CCSD(T) with measured sublimation enthalpies and rev-vdW-DF2's formation energy of the solid predicts that the reaction MoH2Cp2(g) + 2/3 Si3H8(g) → MoSi2(s) + 2 CpH(g) + 8/3 H2(g) has a ΔH(298 K) of reaction of -2.22 eV.
ωB97M-V with measured sublimation enthalpies predicts that the reaction WOCl4(g) + 4/3 NH3(g) → W(s) + 2/3 N2(g) + 1/2 O2(g) + 4 HCl(g) (remark: this method missed its lab check) has a ΔH(298 K) of reaction of 3.36 eV.
CCSD(T) with measured sublimation enthalpies and rev-vdW-DF2's formation energy of the solid gives the reaction Cu(P(CH3)3)(acac)(g) + 2 Al(CH3)3(g) → CuAl(s) + Al(acac)(CH3)2(g) + P(CH3)3(g) + 4 CH3(g) (acac: acetylacetonate) a ΔH(298 K) of reaction of 4.22 eV.
ωB97M(2) with measured sublimation enthalpies and rev-vdW-DF2's formation energy of the solid predicts that the reaction Sc(Me-amd)Cp2(g) + 27/5 Al(CH3CH(CH2)CH3)3(g) → Al3Sc(s) + 12/5 AlCp(g) + 81/5 CH3C(CH2)CH3(g) + 2 HCN(g) + 53/5 H2(g) (Me-amd: N,N'-dimethylacetamidinate) (remark: the same calculation in ωB97M-V missed its lab check) has a ΔH(298 K) of reaction of 18.22 eV.
ωB97M(2) with measured sublimation enthalpies and rev-vdW-DF2's formation energy of the solid gives the reaction 5 TiCpCl3(g) + 3 SiCl4(g) + 16 H2(g) → Ti5Si3(s) + 5 CpH(g) + 27 HCl(g) (remark: the same calculation in ωB97M-V missed its lab check) a ΔH(298 K) of reaction of 25.06 eV.
ωB97M-V with measured sublimation enthalpies predicts that the reaction Co(Me-amd)2(g) + 2 Al(CH3)3(g) → Co(s) + 2 Al(Me-amd)(CH3)2(g) + C2H6(g) (Me-amd: N,N'-dimethylacetamidinate) (remark: this method missed its lab check) has a ΔH(298 K) of reaction of -4.67 eV.
ωB97M(2) with measured sublimation enthalpies gives the reaction 1/3 [CuCl]3(g) + 1/6 (CH3)3CNH2(g) → Cu(s) + 1/6 CH3CCH(g) + 1/6 HCN(g) + HCl(g) (remark: the same calculation in ωB97M-V missed its lab check) a ΔH(298 K) of reaction of 0.90 eV.
ωB97M(2) with measured sublimation enthalpies predicts that the reaction Rh(CH2CHCH2)(CO)2(g) + 3 NH3(g) → Rh(cr) + 3 HCN(g) + 2 CO(g) + 11/2 H2(g) (remark: the same calculation in ωB97M-V missed its lab check) has a ΔH(298 K) of reaction of 5.66 eV.
CCSD(T) with measured sublimation enthalpies gives the reaction Mo(PhEt)2(g) + 32 H2O(g) → Mo(s) + 16 CO2(g) + 42 H2(g) (PhEt: ethylbenzene) a ΔH(298 K) of reaction of 13.81 eV.
ωB97M(2) with measured sublimation enthalpies and rev-vdW-DF2's formation energy of the solid predicts that the reaction TaH3Cp2(g) + 2 SiH3N(CH3)2(g) → TaSi2(s) + 2 CpH(g) + 2 CH3NCH2(g) + 9/2 H2(g) (remark: the same calculation in ωB97M-V missed its lab check) has a ΔH(298 K) of reaction of 2.80 eV.
ωB97M-V with measured sublimation enthalpies and rev-vdW-DF2's formation energy of the solid gives the reaction 2 Co(iPr-amd)2(g) + SiHCl3(g) + H2(g) → Co2Si(s) + 3 HiPr-amd(g) + CH3CH(CH3)NCCH2(g) + CH3CN(g) + 1/2 C2H4(g) + 3 HCl(g) (HiPr-amd: N,N'-diisopropylacetamidine, iPr-amd: N,N'-diisopropylacetamidinate) (remark: this method missed its lab check) a ΔH(298 K) of reaction of 2.05 eV.
ωB97M-V with measured sublimation enthalpies and rev-vdW-DF2's formation energy of the solid gives the reaction Ni(iPr-dad)2(g) + SiH3Cl(g) → NiSi(s) + 2 iPr-dad(g) + H2(g) + HCl(g) (iPr-dad: 1,4-diisopropyl-1,4-diazabutadiene) (remark: this method missed its lab check) a ΔH(298 K) of reaction of -0.28 eV.
CCSD(T) with measured sublimation enthalpies and rev-vdW-DF2's formation energy of the solid gives the reaction 5 AlH3(N(CH3)3)(g) + 2 NiCp(NO)(g) → Ni2Al3(s) + 2 AlCp(g) + 5 N(CH3)3(g) + 5/2 H2(g) + 2 NH3(g) + 2 H2O(g) a ΔH(298 K) of reaction of -7.32 eV.
ωB97M-V with measured sublimation enthalpies gives the reaction Pt(CH3)3Cp(g) + 23 H2O2(g) → Pt(s) + 8 CO2(g) + 30 H2O(g) (remark: this method missed its lab check) a ΔH(298 K) of reaction of -77.11 eV.
ωB97M-V with measured sublimation enthalpies and rev-vdW-DF2's formation energy of the solid predicts that the reaction TiCl4(g) + 2 SiH3CH3(g) → TiSi2(s) + 2 CH4(g) + 4 HCl(g), per TiCl4 consumed (remark: this method missed its lab check) has a ΔH(298 K) of reaction of 1.31 eV.
ωB97M(2) with measured sublimation enthalpies and rev-vdW-DF2's formation energy of the solid predicts that the reaction 3 Al(CH3CH(CH2)CH3)3(g) + Ni(CH2CHCH2)2(g) → NiAl(s) + 2 Al(CH3CH(CH2)CH3)2(CH2CHCH2)(g) + 5 CH3C(CH2)CH3(g) + 5/2 H2(g) (remark: the same calculation in ωB97M-V missed its lab check) has a ΔH(298 K) of reaction of 2.54 eV.
ωB97M-V with measured sublimation enthalpies predicts that the reaction Ni(Me-amd)2(g) + 4 (CH3)2NNH2(g) → Ni(s) + 2 C2H2(g) + 12 HCN(g) + 17 H2(g) (Me-amd: N,N'-dimethylacetamidinate) (remark: this method missed its lab check) has a ΔH(298 K) of reaction of 18.01 eV.
ωB97M-V with measured sublimation enthalpies predicts that the reaction Ti(CH3)2Cp2(g) + 2 (CH3)3CNH2(g) → Ti(s) + 2 CpH(g) + 2 CH3C(CH3)NH(g) + 4 CH3(g) (remark: this method missed its lab check) has a ΔH(298 K) of reaction of 10.37 eV.
ωB97M-V with measured sublimation enthalpies predicts that the reaction Ru(tmm)(CO)3(g) + 13/3 O2(g) → Ru(s) + 4 CO2(g) + 3 CO(g) + 7/3 H2(g) + 2/3 H2O(g) (tmm: trimethylenemethane) (remark: this method missed its lab check) has a ΔH(298 K) of reaction of -17.41 eV.
ωB97M-V with measured sublimation enthalpies and rev-vdW-DF2's formation energy of the solid gives the reaction Co(iPr-dad)2(g) + 2 SiH3CH3(g) → CoSi2(s) + 2 CH3CCH(g) + 4 C2H4(g) + 4 HCN(g) + 8 H2(g) (iPr-dad: 1,4-diisopropyl-1,4-diazabutadiene) (remark: this method missed its lab check) a ΔH(298 K) of reaction of 11.53 eV.
ωB97M(2) with measured sublimation enthalpies and rev-vdW-DF2's formation energy of the solid predicts that the reaction 1/2 [RuCl2(CO)3]2(g) + 5/3 Al(C2H5)3(g) → RuAl(s) + 2/3 AlCl3(g) + 5 C2H4(g) + 3 CO(g) + 5/2 H2(g) (remark: the same calculation in ωB97M-V missed its lab check) has a ΔH(298 K) of reaction of 3.37 eV.
CCSD(T) with measured sublimation enthalpies predicts that the reaction Ir(hfac)(CO)2(g) + 3/2 HCHO(g) → Ir(s) + 2 CF3CHO(g) + 1/2 C2H4(g) + 7/2 CO(g) (hfac: hexafluoroacetylacetonate) has a ΔH(298 K) of reaction of 1.54 eV.
CCSD(T) with measured sublimation enthalpies and rev-vdW-DF2's formation energy of the solid gives the reaction Ni(dmap)2(g) + 2/3 Si3H8(g) → NiSi2(s) + Hdmap(g) + CH3N(CH3)CH2C(CH3)O(g) + 8/3 H2(g) (Hdmap: 1-dimethylamino-2-propanol, dmap: 1-dimethylamino-2-propoxide) a ΔH(298 K) of reaction of -1.11 eV.
CCSD(T) with measured sublimation enthalpies and rev-vdW-DF2's formation energy of the solid gives the reaction W(CO)6(g) + 2 SiH3CH3(g) → WSi2(s) + 6 CO(g) + 2 H2(g) + 2 CH4(g) a ΔH(298 K) of reaction of 0.82 eV.